First-principles data

monoclinic Zn2Pb3Se2Te3 (space group Cm, monoclinic)
functional: DFT-PBEsol
average distance d_avg from Se to the 2 nearest atoms: 2.442 angstrom

triclinic GaPOSe2S (space group P1, triclinic)
functional: DFT (r2SCAN)
average distance d_avg from Se to the 2 nearest atoms: 2.303 angstrom

monoclinic AlNaSeS (space group C2, monoclinic)
functional: hybrid DFT (HSE06)
average distance d_avg from Se to the 2 nearest atoms: 2.396 angstrom
average distance d_avg from S to the 2 nearest atoms: 2.262 angstrom

Te5Se (space group P1)
functional: DFT-PBEsol
average distance d_avg from Se to the 2 nearest atoms: 2.714 angstrom

monoclinic gallium aluminum selenide GaAlSe3 (space group Cc, monoclinic)
functional: hybrid DFT (HSE06)
average distance d_avg from Se to the 2 nearest atoms: 2.404 angstrom